Computed values

| formula | symmetry | case | functional | remark | result |
|---|---|---|---|---|---|
| SrBa2YTe4 | #10 | - | r²SCAN+SOC | - | DOS within ~0.2 eV of E_F 0.309 states/eV per atom |
| YCo2NiGa4 | #166 | ε_[0001] = -1.5%, uniaxial | DFT-PBEsol | - | DOS within ~0.2 eV of E_F 0.581 states/eV per atom; strain-induced change in total energy 1.483 meV/atom; σ (uniaxial, tension positive) -2.182 GPa |
| CdLaAu2Zn2 | #164 | ε_[11-20] = +2.25%, uniaxial | r²SCAN+SOC | - | DOS within ~0.2 eV of E_F 0.515 states/eV per atom |
| Ta2CrMn3 | #166 | 120° spin structure | WC | doubtful | DOS within ~0.2 eV of E_F 1.726 states/eV per atom |